DFT results

Calculations on BeInAsTe (R3m) with hybrid DFT (HSE06) yield a computed band gap of 1.6 eV.
With r²SCAN+U, we obtain for the Bi₃Fe₂GaO₉(111̄) surface (Cc) an E_surf of 0.7 J m⁻².
Calculations on In₂SnSe₄ (P3̄m1) (temperature: 600, bands: hse06, carriers: holes, doping: 19) with AMSET without the carriers' screening of phonons (r²SCAN's bands fitted to HSE06's, with spin-orbit coupling) yield a p-type Seebeck coefficient S (10¹⁹ cm⁻³, 600 K, AMSET) of 213 μV/K, a peak thermoelectric power factor (PF) for holes calculated with AMSET at 600 K of 12.1 μW/(cm K²), a p-type PF_max (AMSET, best axis, 600 K) of 17.6 μW/(cm K²), a best-to-worst-axis S²σ ratio at 600 K from AMSET, at the hole concentration that maximises the best-axis S²σ of 14.2 and a maximum p-type thermoelectric figure of merit at 600 K (assumed κL) of 0.56.
Calculations on TaNb₂In (P4₂/mmc) with DFT (r2SCAN) yield a magnetic moment per atom of 0.0 μ_B/atom.
With DFT (r2SCAN), we obtain for the Ca₂LaTaO₆(011) surface (P2₁) an E_surf of 1.3 J m⁻².
With r²SCAN+rVV10, we obtain for InGaSe2 (P-6m2) (temperature: 300) a κL along c at 300 K (r2SCAN-BTE) of 0.86 W m⁻¹ K⁻¹.
Calculations on CaMg₅Ta₂O₂N₆ (Cm) (no spin) with DFT (r2SCAN) yield a density of 6.24 g cm⁻³ and an energy of cohesion of 5.45 eV atom⁻¹.
Calculations on IrZnGa2 (P42nm) with hybrid DFT (HSE06) yield a computed band gap of 0.5 eV.
With r²SCAN+rVV10, we obtain for ordered AlSb₀.₅As₀.₅ (P4̄m2) a V/N of 26 Å^3/atom.
With hybrid DFT (HSE06), we obtain for NaAgTiSe3 (P-31m) a computed Eg^dir of 1.46 eV.
Calculations on CsPrMgCd₂S₅ (P3m1) with DFT (r2SCAN) yield an enthalpy of formation of -1.5 eV atom⁻¹.
With r²SCAN+rVV10, we obtain for CsGaSe₂-mC64 (temperature: 300) a κL along c at 300 K (r2SCAN-BTE) of 0.43 W m⁻¹ K⁻¹.
Calculations on Mg(OH)Br (P6₃mc) with r²SCAN+rVV10 yield a r2SCAN-BTE κl ∥ a at 300 K of 6.68 W m⁻¹ K⁻¹, a r2SCAN lattice thermal conductivity κL in the b direction at 300 K from the phonon Boltzmann equation of 6.68 W m⁻¹ K⁻¹, a κL along c at 300 K (r2SCAN-BTE) of 2.67 W m⁻¹ K⁻¹, a Λ50 at 300 K (phonon BTE, r2SCAN) of 16.6 nm, a direction-averaged phonon thermal conductivity of the isotopically pure crystal at 300 K from the Boltzmann transport equation with r2SCAN of 5.39 W m⁻¹ K⁻¹ and a four-phonon scattering fraction for heat-carrying modes at 300 K from the Boltzmann transport equation with r2SCAN of 9.0 %.
With DFT (r2SCAN), we obtain for the Bi₄Sc₂In₆Ga₄O₂₁(132̄) surface (Cm) an E_surf of 0.9 J m⁻².
Calculations on CaGeO3 perovskite (Pnma) with hybrid DFT (HSE06) yield a computed Eg^dir of 3.98 eV, a computed energy gap including spin-orbit interaction of 3.91 eV, a density of 5.17 g cm⁻³ and a decomposition energy (negative if stable) of 95 meV/atom. Experiment gives it a density of 5.17 g/cm³ (perovskite).
Calculations on marcasite-type RuTe2 (Pnnm) (temperature: 600, bands: hse06, carriers: electrons, doping: 19) with phonons at Γ and the response to a field (r²SCAN) yield a zero-frequency dielectric constant ε(0) given to AMSET of 24.0 and an effective polar phonon energy of 29 meV.